First-principles data

r2SCAN predicts that tetragonal Nb₅Ge₃ ((001)-plane biaxial strain: +1%) has a strain normal to the (001) plane of -0.750 %.
r2SCAN gives titanium niobium nitride (Ti₄NbN₅) [I4/m] ((001)-plane biaxial strain: +3%) a strain normal to the (001) plane of -1.401 %.
PBEsol predicts that Cd₂ZnS₂Se [I4̄m2] ((001)-plane biaxial strain: -1%) has a strain normal to the (001) plane of 1.354 %.
PBEsol predicts that Mg₂SnSiN₄ [I4̄] ((001)-plane biaxial strain: -1%) has a strain normal to the (001) plane of 1.381 %.